Simulation summary

With r2SCAN+rVV10, we obtain for Sn<sub>2</sub>Nb<sub>2</sub>C (space group R-3m) a formation energy of -0.34 eV per atom.
Calculations on Pt<sub>3</sub>Mn<sub>2</sub>W<sub>7</sub> (space group P4/mmm) with DFT (r2SCAN) yield a formation energy of -0.14 eV per atom.
Calculations on Al<sub>8</sub>Pt<sub>4</sub>LiNa (space group P-3m1) with DFT (r2SCAN) yield a formation energy of -0.87 eV per atom.
Calculations on MgSO<sub>4</sub> (space group C2/m) with r2SCAN+rVV10 yield a formation energy of -2.15 eV per atom. In the lab, MgSO4 (Cmcm) shows a formation enthalpy of -1284.9 kJ/mol (298 K).
Calculations on CoYGe (space group P4/nmm) (without spin polarization) with DFT (r2SCAN) yield a formation energy of -0.61 eV per atom.
Calculations on ordered Ni<sub>2</sub>Ge<sub>0.5</sub>Si<sub>0.5</sub> (space group Pmn2<sub>1</sub>) with revTPSS yield a formation energy of -0.50 eV per atom.
Calculations on ilmenite BiNaO<sub>3</sub> with DFT (r2SCAN) yield a formation energy of -1.28 eV per atom.
With r2SCAN+D4, we obtain for GaAl2Se3 (space group P-3c1) a formation energy of -0.79 eV per atom.